Al2 Ga1 Y1 (P4/mmm, No. 123), neutral Y_i, calculated in a cell of 32 atoms | BEEF-vdW | average DOS within approximately ±0.4 eV of the Fermi level: 0.430 states/eV per atom
Ba3 Fe1 N3 (P6_3/m, No. 176), Cl_N, 1 out of 12 | LDA | average DOS within approximately ±0.4 eV of the Fermi level: 0.442 states/eV per atom | spin polarisation in the vicinity of the Fermi level: -2.66 % | net magnetic moment of the simulation cell (spin only): 0.351 μB | largest local magnetic moment (spin contribution): 2.021 μB
Cl5 Cs2 F1 Ir1 (I4mm, No. 107), neutral F_i, calculated in a cell of 36 atoms | vdW-DF-cx | average DOS within approximately ±0.4 eV of the Fermi level: 0.606 states/eV per atom | spin polarisation in the vicinity of the Fermi level: -27.01 % | net magnetic moment of the simulation cell (spin only): 2.983 μB | largest local magnetic moment (spin contribution): 0.645 μB
PtPd4InGe (P4/mmm) | r²SCAN | average DOS within approximately ±0.4 eV of the Fermi level: 0.433 states/eV per atom
Al5 Ba3 (P6_3/mmc, No. 194), neutral Va_Al (10-fold site), calculated in a cell of 32 atoms | r²SCAN+D3(BJ) | average DOS within approximately ±0.4 eV of the Fermi level: 0.452 states/eV per atom
BaMoWO6 (P312) | r²SCAN | average DOS within approximately ±0.4 eV of the Fermi level: 0.266 states/eV per atom | spin polarisation in the vicinity of the Fermi level: 99.24 % | largest local magnetic moment (spin contribution): 1.572 μB
YMn2B2 (I4/mmm), neutral Mn-on-Y antisite, 25-atom cell | r²SCAN | average DOS within approximately ±0.4 eV of the Fermi level: 0.451 states/eV per atom | spin polarisation in the vicinity of the Fermi level: -9.89 % | net magnetic moment of the simulation cell (spin only): 24.93 μB | largest local magnetic moment (spin contribution): 4.414 μB
ZrNb2MoS8 (P3m1), Ta substituting for Nb (site 1 of 2), 1 in 6 | r²SCAN+rVV10 (remark: doubtful: the cells may be in different spin or electronic states, so their differences needn't come from the stated change) | average DOS within approximately ±0.4 eV of the Fermi level: 0.299 states/eV per atom | net magnetic moment of the simulation cell (spin only): 0.082 μB | largest local magnetic moment (spin contribution): 0.609 μB
Ge2 Ni9 Sc1 (P4/mmm, No. 123), Sn_Ge, 1 out of 8 | HSE06 | average DOS within approximately ±0.4 eV of the Fermi level: 0.481 states/eV per atom
Cu3 Ir2 Pt2 (P-1, No. 2) | HISS | average DOS within approximately ±0.4 eV of the Fermi level: 0.539 states/eV per atom
LaRhSi (P213) | r²SCAN+SOC | average DOS within approximately ±0.4 eV of the Fermi level: 0.414 states/eV per atom
Hf2Pt3Se5Te5 (Cm) | TM | average DOS within approximately ±0.4 eV of the Fermi level: 0.308 states/eV per atom
Ir2 Si3 Ti3 (Cmcm, No. 63), neutral Va_Si (next to 2 Ir and 7 Ti), calculated in a cell of 48 atoms | HSE06 | average DOS within approximately ±0.4 eV of the Fermi level: 0.429 states/eV per atom
Cl1 Cs2 I5 Nb1 (I4mm, No. 107), Te_Cl, 1 out of 4 | PBEsol | average DOS within approximately ±0.4 eV of the Fermi level: 0.651 states/eV per atom
PtCu3 (I4/mmm), Au substituting for Cu (site 2 of 2), 1 in 24 | PBEsol | average DOS within approximately ±0.4 eV of the Fermi level: 0.393 states/eV per atom
Co6 Mo1 Nb1 (Pmm2, No. 25) | PBEsol | average DOS within approximately ±0.4 eV of the Fermi level: 1.123 states/eV per atom | spin polarisation in the vicinity of the Fermi level: -10.11 % | largest local magnetic moment (spin contribution): 0.648 μB
As2 Rh2 Sr1 (P2_1/c, No. 14), La_Sr, 1 out of 8 | r²SCAN | average DOS within approximately ±0.4 eV of the Fermi level: 0.434 states/eV per atom
Mn5Si3-type Y5Si3, Sr_Y (15-fold site), 1 out of 20 | PBEsol | average DOS within approximately ±0.4 eV of the Fermi level: 0.688 states/eV per atom
Cr3 Ta4 (Cmmm, No. 65) | r²SCAN | average DOS within approximately ±0.4 eV of the Fermi level: 0.762 states/eV per atom
CuAgIn2Te4 (Pm) | PBEsol | average DOS within approximately ±0.4 eV of the Fermi level: 0.174 states/eV per atom | mixing energy relative to CuInTe2 and AgInTe2 in the R3m structure: 0.263 meV/atom
MgAu8Al2 (P-1), neutral Mg interstitial, 33-atom cell | HSE06 | average DOS within approximately ±0.4 eV of the Fermi level: 0.194 states/eV per atom
Ga1 Ge1 Mn1 (P4/nmm, No. 129), Zn_Ga, 1 out of 8 | PBEsol | average DOS within approximately ±0.4 eV of the Fermi level: 0.548 states/eV per atom | spin polarisation in the vicinity of the Fermi level: -30.81 % | net magnetic moment of the simulation cell (spin only): 14.81 μB | largest local magnetic moment (spin contribution): 1.921 μB
Ba2MoS4 (I4/mmm) | SOGGA | average DOS within approximately ±0.4 eV of the Fermi level: 0.465 states/eV per atom
Si1 Te1 (P-3m1, No. 164), I_Te (site 3 of 3), 1 out of 24 | rVV10 | average DOS within approximately ±0.4 eV of the Fermi level: 0.197 states/eV per atom